Simulation summary

Compound, Symmetry, System, Method, Remark, Result
3C-carborundum, -, "Pb incorporated on the C sublattice (PbC), charge +3, 3 unpaired electrons, no free-carrier scattering", r2SCAN + T-matrix and Boltzmann transport, "this method missed its lab check on dopants that give free carriers; the defect's scattering is probably a little low; leaves out scattering by the defect's spin or reorientation; rough, as it's largely extrapolated to long waves", "lattice thermal conductivity κ_L (300 K, 1e21 defects/cm³) 35.6 W/mK"
wurtzite ZnO, P63mc, "Au on Zn's site, charge +1, Au relaxed off the site, no free-carrier scattering, 1e20 defects/cm³", PBEsol (partly with r2SCAN force constants) + T-matrix and Boltzmann transport, the same calculation in r2SCAN missed its lab check on dopants that give free carriers; the defect's scattering is probably a little low; sensitive to a small gap between the defect's levels, κ_lat perpendicular to c at 300 K 24.1 W/mK; lattice thermal conductivity along the c axis at 300 K 28.4 W/mK
gallium mononitride, -, "Ce incorporated on the Ga sublattice (CeGa), charge +1, no free-carrier scattering, 1e20 defects/cm³, averaged over directions", r2SCAN + T-matrix and Boltzmann transport, this method missed its lab check on dopants that give free carriers, "κ_L (300 K, defect mass perturbation only) 143 W/mK"
zinc-blende GaSb, F-43m, "H on Sb's site, neutral, H relaxed off the site, like an interstitial beside a vacancy", r2SCAN + T-matrix and Boltzmann transport, "this method missed its lab check; rough, as an atom is too loosely held to be harmonic", lattice heat conductivity for 1 × 10¹⁷ defects per cubic centimetre at 300 K 35.8 W/mK; lattice thermal conductivity at 300 K for a defect concentration of 1 × 10¹⁸ cm⁻³ 32.7 W/mK; phonon thermal conductivity at 300 K and a defect density of 1 × 10¹⁹ cm⁻³ 21.8 W/mK; 300 K lattice thermal conductivity at a defect density of 1E20 cm-3 8.73 W/mK
beta-gallia, -, "Gd incorporated on the Ga sublattice (GdGa), octahedral Ga site, neutral, 1e20 defects/cm³, averaged over directions", HSE06 (partly with r2SCAN force constants) + T-matrix and Boltzmann transport, the same calculation in r2SCAN missed its lab check, "κ_L (300 K, defect mass perturbation only) 14.6 W/mK; κ_L (300 K, defect IFC perturbation only) 13.6 W/mK"
alpha-Al2O3, R-3c, "interstitial Ni, neutral, 1e20 defects/cm³, averaged over directions", HSE06 (partly with r2SCAN force constants) + T-matrix and Boltzmann transport, the same calculation in r2SCAN missed its lab check, lattice contribution to thermal conductivity at 300 K including boundary scattering with L_b = 20 nm 10.4 W/mK; lattice contribution to thermal conductivity at 300 K including boundary scattering with L_b = 100 nm 15.4 W/mK; lattice contribution to thermal conductivity at 300 K including boundary scattering with L_b = 1000 nm 20.6 W/mK
IGZO, "R3m, No. 160", "Gd incorporated on the Ga sublattice (GdGa), ordered model, neutral, 1e20 defects/cm³", HSE06 (partly with r2SCAN force constants) + T-matrix and Boltzmann transport, "the same calculation in r2SCAN missed its lab check; the real, disordered material conducts heat much less well", κ_lat perpendicular to c at 300 K 22.0 W/mK; lattice thermal conductivity along the c axis at 300 K 15.4 W/mK
zinc monoselenide, -, "P incorporated on the Se sublattice (PSe), charge -1, no free-carrier scattering, 1e20 defects/cm³", r2SCAN + T-matrix and Boltzmann transport, this method missed its lab check on dopants that give free carriers; the defect's scattering is probably a little low, "κ_L (300 K, defect IFC perturbation only) 17.0 W/mK"
cassiterite (tin(IV) oxide), -, "P incorporated on the O sublattice (PO), charge +3, P relaxed off the site, like an interstitial beside a vacancy, no free-carrier scattering, 1e20 defects/cm³, averaged over directions", r2SCAN + T-matrix and Boltzmann transport, this method missed its lab check on dopants that give free carriers; the defect's scattering is probably a little low, lattice contribution to thermal conductivity at 300 K including boundary scattering with L_b = 20 nm 7.69 W/mK; lattice contribution to thermal conductivity at 300 K including boundary scattering with L_b = 100 nm 11.2 W/mK; lattice contribution to thermal conductivity at 300 K including boundary scattering with L_b = 1000 nm 15.2 W/mK
cubic indium sesquioxide, -, "Ru incorporated on the In sublattice (RuIn), S6-symmetric In site, charge +2, 3 unpaired electrons, no free-carrier scattering, 1e20 defects/cm³", PBEsol (partly with r2SCAN force constants) + T-matrix and Boltzmann transport, the same calculation in r2SCAN missed its lab check on dopants that give free carriers; leaves out scattering by the defect's spin or reorientation; the change in the bonds probably reaches beyond the atoms calculated, "κ_L (300 K, defect mass perturbation only) 12.8 W/mK"
indium monophosphide, -, "Sr incorporated on the In sublattice (SrIn), charge -1, no free-carrier scattering, 1e20 defects/cm³", HSE06 (partly with r2SCAN force constants) + T-matrix and Boltzmann transport, the same calculation in r2SCAN missed its lab check on dopants that give free carriers, "κ_L (300 K, defect mass perturbation only) 60.5 W/mK"
gallium monoarsenide, -, "Au incorporated on the Ga sublattice (AuGa), neutral, 2 unpaired electrons, 1e20 defects/cm³", HSE06 (partly with r2SCAN force constants) + T-matrix and Boltzmann transport, "the same calculation in r2SCAN missed its lab check; leaves out scattering by the defect's spin or reorientation; rough, as its electronic state depends on the k-points", "κ_L (300 K, defect mass perturbation only) 27.3 W/mK; κ_L (300 K, defect IFC perturbation only) 19.7 W/mK"
indium mononitride, -, "B incorporated on the In sublattice (BIn), charge +1, 1 unpaired electron, B relaxed off the site, no free-carrier scattering, 1e20 defects/cm³, averaged over directions", PBEsol (partly with r2SCAN force constants) + T-matrix and Boltzmann transport, "the same calculation in r2SCAN missed its lab check on dopants that give free carriers; leaves out scattering by the defect's spin or reorientation; from a small supercell, whose images affect the defect strongly; the host's gap nearly or wholly closes in this functional; sensitive to a small gap between the defect's levels", "κ_L (300 K, defect mass perturbation only) 66.0 W/mK"
ZnTe, F-43m, "B on Zn's site, charge +1, no free-carrier scattering, 1e20 defects/cm³", HSE06 (partly with r2SCAN force constants) + T-matrix and Boltzmann transport, the same calculation in r2SCAN missed its lab check on dopants that give free carriers, "κ_L (300 K, defect mass perturbation only) 16.4 W/mK"
elemental silicon, -, "substitutional Mn atom (MnSi), charge +1, 2 unpaired electrons, no free-carrier scattering", r2SCAN + T-matrix and Boltzmann transport, this method missed its lab check on dopants that give free carriers; leaves out scattering by the defect's spin or reorientation, lattice heat conductivity for 1 × 10¹⁷ defects per cubic centimetre at 300 K 164 W/mK; lattice thermal conductivity at 300 K for a defect concentration of 1 × 10¹⁸ cm⁻³ 160 W/mK; phonon thermal conductivity at 300 K and a defect density of 1 × 10¹⁹ cm⁻³ 136 W/mK; 300 K lattice thermal conductivity at a defect density of 1E20 cm-3 76.2 W/mK
cubic boron nitride, -, "Fe incorporated on the B sublattice (FeB), charge -2, 3 unpaired electrons, no free-carrier scattering", PBEsol (partly with r2SCAN force constants) + T-matrix and Boltzmann transport, "the same calculation in r2SCAN missed its lab check on dopants that give free carriers; the defect's scattering is probably a little low; leaves out scattering by the defect's spin or reorientation; from a small supercell, whose images affect the defect strongly", "lattice heat conductivity for 1 × 10¹⁷ defects per cubic centimetre at 300 K 864 W/mK; lattice thermal conductivity at 300 K for a defect concentration of 1 × 10¹⁸ cm⁻³ 832 W/mK; phonon thermal conductivity at 300 K and a defect density of 1 × 10¹⁹ cm⁻³ 678 W/mK; 300 K lattice thermal conductivity at a defect density of 1E20 cm-3 330 W/mK; lattice thermal conductivity κ_L (300 K, 1e21 defects/cm³) 103 W/mK"
aluminium antimonide, -, "Mo incorporated on the Al sublattice (MoAl), charge +1, 2 unpaired electrons, no free-carrier scattering", PBEsol (partly with r2SCAN force constants) + T-matrix and Boltzmann transport, the same calculation in r2SCAN missed its lab check on dopants that give free carriers; the defect's scattering is probably a little low; leaves out scattering by the defect's spin or reorientation, "lattice heat conductivity for 1 × 10¹⁷ defects per cubic centimetre at 300 K 40.7 W/mK; lattice thermal conductivity at 300 K for a defect concentration of 1 × 10¹⁸ cm⁻³ 40.2 W/mK; phonon thermal conductivity at 300 K and a defect density of 1 × 10¹⁹ cm⁻³ 35.9 W/mK; 300 K lattice thermal conductivity at a defect density of 1E20 cm-3 21.6 W/mK; lattice thermal conductivity κ_L (300 K, 1e21 defects/cm³) 8.38 W/mK"
carbon, "Fd-3m, No. 227", "substitutional Ru atom (RuC), charge +1, 1 unpaired electron, no free-carrier scattering", r2SCAN + T-matrix and Boltzmann transport, "this method missed its lab check on dopants that give free carriers; leaves out scattering by the defect's spin or reorientation; rough, as it's largely extrapolated to long waves; rough, as its electronic state depends on the k-points; sensitive to a small gap between the defect's levels", "lattice thermal conductivity κ_L (300 K, 1e21 defects/cm³) 116 W/mK"
aluminium nitride, -, "C incorporated on the N sublattice (CN), charge +5, C relaxed off the site, like an interstitial beside a vacancy, no free-carrier scattering, 1e20 defects/cm³, averaged over directions", r2SCAN + T-matrix and Boltzmann transport, this method missed its lab check on dopants that give free carriers; the defect's scattering is probably a little low, lattice contribution to thermal conductivity at 300 K including boundary scattering with L_b = 20 nm 20.2 W/mK; lattice contribution to thermal conductivity at 300 K including boundary scattering with L_b = 100 nm 34.1 W/mK; lattice contribution to thermal conductivity at 300 K including boundary scattering with L_b = 1000 nm 54.3 W/mK
monoclinic zirconium oxide, "P21/c, No. 14", "Fe interstitial (Fe_i), charge +3, 3 unpaired electrons, no free-carrier scattering, 1e20 defects/cm³, averaged over directions", PBEsol (partly with r2SCAN force constants) + T-matrix and Boltzmann transport, the same calculation in r2SCAN missed its lab check on dopants that give free carriers; the defect's scattering is probably a little low; leaves out scattering by the defect's spin or reorientation; the host's anharmonic force constants fit less well than usual, lattice thermal conductivity at 300 K with defect scattering from force-constant changes only (defect mass neglected) 8.90 W/mK
indium monoarsenide, -, "La incorporated on the In sublattice (LaIn), neutral, 1e20 defects/cm³", PBEsol (partly with r2SCAN force constants) + T-matrix and Boltzmann transport, "the same calculation in r2SCAN missed its lab check; from a small supercell, whose images affect the defect strongly; the host's gap nearly or wholly closes in this functional", lattice contribution to thermal conductivity at 300 K including boundary scattering with L_b = 20 nm 2.42 W/mK; lattice contribution to thermal conductivity at 300 K including boundary scattering with L_b = 100 nm 4.09 W/mK; lattice contribution to thermal conductivity at 300 K including boundary scattering with L_b = 1000 nm 5.98 W/mK
beta-trisilicon tetranitride, "P63/m, No. 176", "Pt interstitial (Pt_i), neutral, averaged over directions", HSE06 (partly with r2SCAN force constants) + T-matrix and Boltzmann transport, the same calculation in r2SCAN missed its lab check; may not be converged in the phonon mesh; the change in the bonds probably reaches beyond the atoms calculated; this method makes the pure crystal's conductivity far too high, "lattice heat conductivity for 1 × 10¹⁷ defects per cubic centimetre at 300 K 203 W/mK; lattice thermal conductivity at 300 K for a defect concentration of 1 × 10¹⁸ cm⁻³ 196 W/mK; phonon thermal conductivity at 300 K and a defect density of 1 × 10¹⁹ cm⁻³ 172 W/mK; 300 K lattice thermal conductivity at a defect density of 1E20 cm-3 102 W/mK; lattice thermal conductivity κ_L (300 K, 1e21 defects/cm³) 28.2 W/mK"
zinc-blende AlP, F-43m, "Ta on Al's site, charge +2, no free-carrier scattering, 1e20 defects/cm³", PBEsol (partly with r2SCAN force constants) + T-matrix and Boltzmann transport, "the same calculation in r2SCAN missed its lab check on dopants that give free carriers; the defect's scattering is probably a little low; from a small supercell, whose images affect the defect strongly", "κ_L (300 K, defect IFC perturbation only) 49.3 W/mK"
diamond-cubic Ge, Fd-3m, "Te on Ge's site, charge +1, 1 unpaired electron, no free-carrier scattering, 1e20 defects/cm³", HSE06 (partly with r2SCAN force constants) + T-matrix and Boltzmann transport, "the same calculation in r2SCAN missed its lab check on dopants that give free carriers; leaves out scattering by the defect's spin or reorientation; from a small supercell, whose images affect the defect strongly", lattice contribution to thermal conductivity at 300 K including boundary scattering with L_b = 20 nm 6.91 W/mK; lattice contribution to thermal conductivity at 300 K including boundary scattering with L_b = 100 nm 13.0 W/mK; lattice contribution to thermal conductivity at 300 K including boundary scattering with L_b = 1000 nm 21.4 W/mK